Computed values

| Crystal | Symmetry | Case | Method | Remark | Nuclear quadrupole coupling constant of ⁸⁷Sr [MHz] | Local spin population from Voronoi analysis [electrons] |
|---|---|---|---|---|---|---|
| tetragonal SrTiO3 | I4/mcm | substitutional Cd on the Ti site, charge -1, spin 1/2, about C1 symmetry, nucleus: Sr with 11 O at 2.45 to 2.96 Å, 2.81 Å from the atom with the most spin | DD-PBE0 on HSE06 geometries | this charge is never the stable one; some of the distortion may be the host's own | -32.5 | -0.004 |